Calculated properties

| Compound | System | Functional | Remark | Result |
|---|---|---|---|---|
| CHNH2* dissociation to NH2* + CH* on Al3Ti(110)-Al | - | rev-vdW-DF2 | not checked against measurements | ΔE_rxn (species adsorbed separately) -1.24 eV |
| a-Si3N4 with 4.3 NH2/nm² and 4.3 NH/nm² | reaction [C5H7O2]* + HfI4 → I* + [C5H7O2]HfI3 at a full inhibitor layer of acetylacetone (enol) (bound by Hacac + NH2* → C5H7O2* + NH3; 3.4 per nm²), less one molecule per cell,, slab cell with a surface area of 1.16 nm² | optB88-vdW//r²SCAN+rVV10 | not checked against measurements; its edge-sharing tetrahedra may be unusually reactive; one patch of a glass that a learned potential made; the slab has a lower form | energy of the transition state with respect to the separated reactants 0.32 eV; Ea from the adsorbed state 1.99 eV; energy change of reaction from isolated reactants to adsorbed products -1.42 eV; E(separated products) − E(separated reactants) -0.33 eV |
| Co-decorated Σ9 (221)[1-10] symmetric tilt grain boundary in fcc Cu | on Cu sites, solute coverage 1.3 atoms/nm² | LDA + Landauer transport | the same calculation in r2SCAN missed its lab check on pure metals' clean boundaries; the solute hardly binds there; the solute's site lies off the boundary plane; what a magnetic solute adds depends strongly on the functional; may not be converged | RA of the spin-up channel alone 0.520 fΩ m²; specific resistance for spin-down electrons 0.922 fΩ m² |
| amorphous In-Ga-Zn oxide (In:Ga:Zn = 3:1:2) | O atom (neighbours In at 2.08 Å (which has 4 O), In at 2.17 Å (5 O), In at 2.33 Å (6 O), In at 2.35 Å (5 O); 2.71 Å from the defect) at an O vacancy holding one H (charge +1; as H on metal; the missing O was bonded to 3 In and 1 Ga; nearest metals In at 2.0 Å, In at 2.2 Å, In at 2.3 Å, Ga at 2.8 Å and Zn at 3.2 Å) | r²SCAN ΔSCF | not checked against measurements; a learned potential made the glass; without the cell's charged background, about 0.2 eV higher per unit of positive charge | O 1s core-level shift (CLS) from the mean O binding energy in the pristine film -0.04 eV |